compound, symmetry, system, method, calculated band gap [eV]
TiAs2S6, R3, -, rVV10, 1.16
BeNa4As2, "R-3m, #166", -, r2SCAN, 1.13
TlHgAs3O6, "R3, #146", -, vdW-DF, 1.55
SnCa2Te3, "Immm, #71", "uniaxial ε_[010] = +2%, ε_⊥ = 0", MGGAC, 1.54